amorphous Ga-Zn oxide (Ga:Zn = 2:1), 13 non-hydroxyl O atoms (those within 4 Å of the defect) at interstitial H (charge -1; as a hydroxyl; nearest metals Ga at 2.5 Å, Zn at 2.5 Å, Ga at 2.5 Å, Ga at 2.7 Å and Ga at 2.8 Å) by r2SCAN (remark: not checked against measurements; a learned potential made the glass; metals trap two of the electrons; without the cell's charged background, about 0.2 eV higher per unit of positive charge) → average initial-state O 1s core-level binding energy shift relative to the same atoms in the defect-free structure -0.13 eV
amorphous InGaZnO₄, 16 O atoms (those within 4 Å of the defect) at an O vacancy holding one H (charge -1; as H on metal; the missing O was bonded to 1 Ga and 3 Zn; nearest metals Zn at 1.6 Å, Zn at 1.8 Å, Ga at 1.9 Å, Zn at 2.0 Å and In at 3.4 Å) by r2SCAN (remark: not checked against measurements; a learned potential made the glass; metals trap two of the electrons, and in HSE06 such forms are almost never as stable as charge +1; without the cell's charged background, about 0.2 eV higher per unit of positive charge) → average initial-state O 1s core-level binding energy shift relative to the same atoms in the defect-free structure -0.11 eV
amorphous In-Ga-Zn oxide (In:Ga:Zn = 1:1:2), 11 O atoms (those within 4 Å of the defect) at interstitial H (charge -1; as H on metal; nearest metals Ga at 1.7 Å, In at 1.9 Å, Zn at 2.8 Å, Zn at 2.9 Å and Zn at 3.2 Å) by r2SCAN (remark: not checked against measurements; a learned potential made the glass; usually not the lowest form at this charge; without the cell's charged background, about 0.2 eV higher per unit of positive charge) → average initial-state O 1s core-level binding energy shift relative to the same atoms in the defect-free structure -0.25 eV
amorphous In₂O₃, 10 O atoms (those within 4 Å of the defect) at an O vacancy (charge 0; the missing O was bonded to 3 In; nearest metals In at 1.8 Å, In at 2.0 Å, In at 2.6 Å, In at 3.5 Å and In at 3.8 Å) by r2SCAN (remark: not checked against measurements; a learned potential made the glass; the structure isn't a minimum in HSE06) → average initial-state O 1s core-level binding energy shift relative to the same atoms in the defect-free structure 0.09 eV
amorphous InZnO_x (In/Zn = 2/1), 12 O atoms (those within 4 Å of the defect) at interstitial H (charge -1; as H on metal; nearest metals Zn at 1.7 Å, In at 1.9 Å, In at 2.7 Å, In at 3.1 Å and In at 3.2 Å) by r2SCAN (remark: not checked against measurements; a learned potential made the glass; usually not the lowest form at this charge; without the cell's charged background, about 0.2 eV higher per unit of positive charge) → average initial-state O 1s core-level binding energy shift relative to the same atoms in the defect-free structure -0.13 eV
amorphous In-Ga-Zn-O (In:Ga:Zn = 3:1:1), 11 O atoms (those within 4 Å of the defect) at an O vacancy (charge +2; the missing O was bonded to 3 In and 1 Zn; nearest metals In at 2.5 Å, In at 2.6 Å, Zn at 2.7 Å, In at 2.9 Å and In at 3.4 Å) by r2SCAN (remark: not checked against measurements; a learned potential made the glass; without the cell's charged background, about 0.2 eV higher per unit of positive charge) → average initial-state O 1s core-level binding energy shift relative to the same atoms in the defect-free structure 0.35 eV